Within r²SCAN, Zr₄Zn₂O (P4/mmm, no. 123) is found to have a density ρ of 7.00 g/cc, a decomposition energy ΔEd (compound minus competing phases) of 55 meV atom⁻¹, a cohesive energy per atom of 5.07 eV atom⁻¹ and a D(EF) of 0.55 per eV per atom.
Within r2SCAN+rVV10, Pt₂Te₃ (R3̄m, no. 166) is found to have a density ρ of 8.97 g/cc, a decomposition energy ΔEd (compound minus competing phases) of 82 meV atom⁻¹, a cohesive energy per atom of 4.28 eV atom⁻¹ and a D(EF) of 0.28 per eV per atom.
Within r²SCAN, Rb₂MoO₄ (C2/m, no. 12) is found to have a density ρ of 3.88 g/cc, a decomposition energy ΔEd (compound minus competing phases) of -152 meV atom⁻¹ and a cohesive energy per atom of 4.92 eV atom⁻¹. As measured, it has a density of 3.85 g/cm³.
Na₅Bi₂ (Ibam, no. 72) was studied in r²SCAN, where its density ρ equals 4.18 g/cc, its decomposition energy ΔEd (compound minus competing phases) equals 57 meV atom⁻¹, its cohesive energy per atom equals 1.86 eV atom⁻¹ and its D(EF) equals 0.56 per eV per atom.
Within r2SCAN+U, BiNiIO₆ (P3̄1c, no. 163) is found to have a density ρ of 7.01 g/cc and a decomposition energy ΔEd (compound minus competing phases) of -74 meV atom⁻¹.
Within r2SCAN+rVV10, MgP₂ (C2/m, no. 12) is found to have a density ρ of 2.37 g/cc, a decomposition energy ΔEd (compound minus competing phases) of 302 meV atom⁻¹, a cohesive energy per atom of 3.20 eV atom⁻¹ and a D(EF) of 0.24 per eV per atom.
Within r²SCAN, Li2TiSiO5 (Pnma) is found to have a density ρ of 3.10 g/cc, a decomposition energy ΔEd (compound minus competing phases) of -17 meV atom⁻¹ and a cohesive energy per atom of 5.92 eV atom⁻¹.
Within r²SCAN, ThRhC2 (Amm2) is found to have a density ρ of 10.25 g/cc, a decomposition energy ΔEd (compound minus competing phases) of 120 meV atom⁻¹, a cohesive energy per atom of 7.03 eV atom⁻¹ and a D(EF) of 0.44 per eV per atom.
Within r2SCAN+rVV10, InSbSe (Pnma, no. 62) is found to have a density ρ of 5.57 g/cc, a decomposition energy ΔEd (compound minus competing phases) of 14 meV atom⁻¹ and a cohesive energy per atom of 3.14 eV atom⁻¹.
Pr2Cu2Sn3 (Cmcm) was studied in r²SCAN, where its density ρ equals 7.70 g/cc, its decomposition energy ΔEd (compound minus competing phases) equals 19 meV atom⁻¹ and its D(EF) equals 0.21 per eV per atom.
Within r²SCAN, La2Al2Ge (Cmcm) is found to have a density ρ of 5.19 g/cc, a decomposition energy ΔEd (compound minus competing phases) of 2 meV atom⁻¹, a cohesive energy per atom of 4.51 eV atom⁻¹ and a D(EF) of 0.40 per eV per atom.
Within r²SCAN, double perovskite Sr₂YTaO₆ is found to have a density ρ of 6.38 g/cc, a decomposition energy ΔEd (compound minus competing phases) of -45 meV atom⁻¹ and a cohesive energy per atom of 6.74 eV atom⁻¹.
Within r2SCAN+rVV10, PaAs2 (P4/nmm) is found to have a density ρ of 9.76 g/cc, a decomposition energy ΔEd (compound minus competing phases) of -151 meV atom⁻¹, a cohesive energy per atom of 5.40 eV atom⁻¹ and a D(EF) of 0.54 per eV per atom.
Within r²SCAN, Pd₇Cu (Fm3̄m, no. 225) is found to have a density ρ of 11.51 g/cc, a decomposition energy ΔEd (compound minus competing phases) of 0 meV atom⁻¹, a cohesive energy per atom of 4.10 eV atom⁻¹ and a D(EF) of 1.19 per eV per atom.
BaSrSm₄O₈ (Pmc2₁, no. 26) was studied in r2SCAN+rVV10, where its density ρ equals 7.15 g/cc and its decomposition energy ΔEd (compound minus competing phases) equals 4 meV atom⁻¹.
Co₇Ni₂ (P3̄1m, no. 162) was studied in r²SCAN, where its density ρ equals 9.15 g/cc, its decomposition energy ΔEd (compound minus competing phases) equals 32 meV atom⁻¹, its cohesive energy per atom equals 4.70 eV atom⁻¹ and its D(EF) equals 0.89 per eV per atom.
Within r2SCAN+rVV10, Ca₂In₂S₅ (P3̄m1, no. 164) is found to have a density ρ of 3.48 g/cc, a decomposition energy ΔEd (compound minus competing phases) of 40 meV atom⁻¹ and a cohesive energy per atom of 4.28 eV atom⁻¹.
AgZn2AlSe4 (I-42m) was studied in r2SCAN+rVV10, where its density ρ equals 5.17 g/cc, its decomposition energy ΔEd (compound minus competing phases) equals 10 meV atom⁻¹ and its cohesive energy per atom equals 3.40 eV atom⁻¹.
Within r²SCAN, La₆IrO₁₂ (R3̄, no. 148) is found to have a density ρ of 6.65 g/cc, a decomposition energy ΔEd (compound minus competing phases) of -12 meV atom⁻¹ and a cohesive energy per atom of 6.53 eV atom⁻¹.
BaIn₂O₄ (P6₃, no. 173) was studied in r²SCAN, where its density ρ equals 5.53 g/cc, its decomposition energy ΔEd (compound minus competing phases) equals 139 meV atom⁻¹ and its cohesive energy per atom equals 4.63 eV atom⁻¹.
Ba₂MgAs₂ (Ibam, no. 72) was studied in r2SCAN+rVV10, where its density ρ equals 4.71 g/cc, its decomposition energy ΔEd (compound minus competing phases) equals -21 meV atom⁻¹ and its cohesive energy per atom equals 3.75 eV atom⁻¹.
NaLuTi₂O₆ (Pmn2₁, no. 31) was studied in r²SCAN, where its density ρ equals 6.01 g/cc, its decomposition energy ΔEd (compound minus competing phases) equals 1 meV atom⁻¹ and its cohesive energy per atom equals 6.48 eV atom⁻¹.
LaMgGa (P6̄2m, no. 189) was studied in PBEsol, where its density ρ equals 5.23 g/cc, its decomposition energy ΔEd (compound minus competing phases) equals -48 meV atom⁻¹ and its D(EF) equals 0.26 per eV per atom.
Within r²SCAN, SrAg₂GeS₄ (I4̄2m, no. 121) is found to have a density ρ of 4.65 g/cc and a cohesive energy per atom of 3.78 eV atom⁻¹. In experiments on it, the density is 4.688 g/cm³ (tetragonal, calculated from X-ray cell).
Within r²SCAN, Mg₂InSbN₄ (Pc, no. 7) is found to have a density ρ of 5.07 g/cc, a decomposition energy ΔEd (compound minus competing phases) of 8 meV atom⁻¹ and a cohesive energy per atom of 3.88 eV atom⁻¹.
Within r²SCAN, Hf2Ag2Au (Cmcm) is found to have a density ρ of 13.67 g/cc, a decomposition energy ΔEd (compound minus competing phases) of 111 meV atom⁻¹, a cohesive energy per atom of 4.55 eV atom⁻¹ and a D(EF) of 0.31 per eV per atom.
Within r2SCAN+U, Mg₂CoV₂O₈ (Cmce, no. 64) is found to have a density ρ of 3.91 g/cc and a decomposition energy ΔEd (compound minus competing phases) of -3 meV atom⁻¹.
ThRe2SiC (Cmcm) was studied in r²SCAN, where its density ρ equals 13.20 g/cc, its decomposition energy ΔEd (compound minus competing phases) equals -29 meV atom⁻¹, its cohesive energy per atom equals 7.19 eV atom⁻¹ and its D(EF) equals 0.52 per eV per atom.
Within r²SCAN, Nb₅Si₂As (I4/mcm, no. 140) is found to have a density ρ of 7.62 g/cc, a decomposition energy ΔEd (compound minus competing phases) of -1 meV atom⁻¹, a cohesive energy per atom of 6.24 eV atom⁻¹ and a D(EF) of 0.50 per eV per atom.
La₅Pt₂O₁₂ (C2/m, no. 12) was studied in r²SCAN, where its density ρ equals 7.22 g/cc, its decomposition energy ΔEd (compound minus competing phases) equals -16 meV atom⁻¹ and its cohesive energy per atom equals 6.15 eV atom⁻¹.
Fe3GaC (R-3m) was studied in r²SCAN, where its density ρ equals 7.34 g/cc, its decomposition energy ΔEd (compound minus competing phases) equals 134 meV atom⁻¹, its cohesive energy per atom equals 4.86 eV atom⁻¹ and its D(EF) equals 0.45 per eV per atom.
CaB₂C₂ (I4/mcm, no. 140) was studied in r²SCAN, where its density ρ equals 2.70 g/cc, its decomposition energy ΔEd (compound minus competing phases) equals -68 meV atom⁻¹ and its cohesive energy per atom equals 6.36 eV atom⁻¹.